titanium disilicide in No. 63, Br diffusing interstitially, at rest Br takes a site of Si and pushes that atom out, at the highest saddle for diffusion within the (010) plane, Br next to 8 Si and 2 Ti, host Si displaced off the lattice sites by DFT-r2SCAN -> lower vibrational energy ħω of Br perpendicular to the migration path (host atoms fixed) 16 meV, ħω of Br (stiffer of two modes perpendicular to the path, fixed host) 31 meV
Ru₂Al₃ in No. 139, Br diffusing interstitially, at the highest saddle for diffusion in three dimensions, Br next to 4 Al and 2 Ru by DFT-r2SCAN -> lower vibrational energy ħω of Br perpendicular to the migration path (host atoms fixed) 35 meV, ħω of Br (stiffer of two modes perpendicular to the path, fixed host) 43 meV